compound	space group	functional	result
orthorhombic LiCaSi2	Pnma	r2SCAN meta-GGA	mean Bader charge (Li) 0.85 e; mean Bader charge (Ca) 1.38 e; mean Bader charge (Si) -1.12 e
monoclinic Tl3NpS3	P21/m	r²SCAN+rVV10	mean Bader charge (Tl) 0.50 e; mean Bader charge (Np) 1.88 e; mean Bader charge (S) -1.13 e
orthorhombic RhCu5Al6	Cmmm	r2SCAN meta-GGA	mean Bader charge (Rh) -2.96 e; mean Bader charge (Cu) -1.38 e; mean Bader charge (Al) 1.64 e
FeGeSe	P21/c	r2SCAN meta-GGA	mean Bader charge (Fe) 0.27 e; mean Bader charge (Ge) 0.28 e; mean Bader charge (Se) -0.55 e
monoclinic La2Cu7In3	P2/m	r2SCAN meta-GGA	mean Bader charge (La) 1.44 e; mean Bader charge (Cu) -0.34 e; mean Bader charge (In) -0.18 e
monoclinic BiMnIn2S6	P21/m	r²SCAN+rVV10	mean Bader charge (Bi) 1.36 e; mean Bader charge (Mn) 1.29 e; mean Bader charge (In) 1.44 e; mean Bader charge (S) -0.92 e
Ta6CrRu5	Cmmm	r2SCAN meta-GGA	mean Bader charge (Ta) 1.06 e; mean Bader charge (Cr) -0.15 e; mean Bader charge (Ru) -1.25 e
orthorhombic Rb(N2)(N3)	Pmmn	r²SCAN+rVV10	mean Bader charge (Rb) 0.89 e; mean Bader charge (N) -0.18 e
tetragonal Ca5Mg4Ag	P4/mmm	r2SCAN meta-GGA	mean Bader charge (Ca) 1.22 e; mean Bader charge (Mg) -1.13 e; mean Bader charge (Ag) -1.61 e
Bi3O4F	R-3m	r2SCAN meta-GGA	mean Bader charge (Bi) 1.97 e; mean Bader charge (O) -1.26 e; mean Bader charge (F) -0.85 e
tetragonal La5Ni2Ge	I4/mcm	r2SCAN meta-GGA	mean Bader charge (La) 0.97 e; mean Bader charge (Ni) -1.47 e; mean Bader charge (Ge) -1.90 e
monoclinic C9H18N4O5	P21	r²SCAN+rVV10	mean Bader charge (C) 0.65 e; mean Bader charge (H) 0.32 e; mean Bader charge (O) -1.28 e; mean Bader charge (N) -1.29 e
monoclinic La6Zn2C	P21/c	r2SCAN meta-GGA	mean Bader charge (La) 0.93 e; mean Bader charge (Zn) -1.70 e; mean Bader charge (C) -1.98 e
hexagonal Ca3Al5	P63/mmc	r2SCAN meta-GGA	mean Bader charge (Ca) 1.29 e; mean Bader charge (Al) -0.78 e
monoclinic Rb5KH6	C2/m	r²SCAN+rVV10	mean Bader charge (Rb) 0.77 e; mean Bader charge (K) 0.79 e; mean Bader charge (H) -0.77 e
orthorhombic Ba(OH)F	Pmn21	r2SCAN meta-GGA	mean Bader charge (Ba) 1.67 e; mean Bader charge (O) -1.38 e; mean Bader charge (H) 0.57 e; mean Bader charge (F) -0.86 e
AcTcO4F2	P1	r2SCAN meta-GGA	mean Bader charge (Ac) 2.50 e; mean Bader charge (Tc) 2.63 e; mean Bader charge (O) -0.87 e; mean Bader charge (F) -0.83 e
hexagonal Hf3CoAl3Ge2	P-62m	r2SCAN meta-GGA	mean Bader charge (Hf) 1.38 e; mean Bader charge (Co) -3.55 e; mean Bader charge (Al) 1.37 e; mean Bader charge (Ge) -2.36 e
Ti4Mn3Cu	Pmmm	r2SCAN meta-GGA	mean Bader charge (Ti) 1.08 e; mean Bader charge (Mn) -1.02 e; mean Bader charge (Cu) -1.24 e
monoclinic CaAgBr4	P21/c	r²SCAN+rVV10	mean Bader charge (Ag) 0.66 e; mean Bader charge (Ca) 1.56 e; mean Bader charge (Br) -0.55 e
orthorhombic Y3RhIr2Al2Sn	Amm2	r2SCAN meta-GGA	mean Bader charge (Y) 1.69 e; mean Bader charge (Rh) -2.60 e; mean Bader charge (Ir) -2.48 e; mean Bader charge (Al) 1.34 e; mean Bader charge (Sn) -0.17 e
LaCeOs2P2O2	P4mm	r2SCAN meta-GGA	mean Bader charge (La) 2.00 e; mean Bader charge (Ce) 2.07 e; mean Bader charge (Os) -0.27 e; mean Bader charge (P) -0.44 e; mean Bader charge (O) -1.32 e
rhombohedral Ba2Cr7O14	R-3m	r²SCAN+U	mean Bader charge (Ba) 1.62 e; mean Bader charge (Cr) 1.93 e; mean Bader charge (O) -1.20 e
La8NiSn2	C2/m	r2SCAN meta-GGA	mean Bader charge (La) 0.69 e; mean Bader charge (Ni) -1.77 e; mean Bader charge (Sn) -1.88 e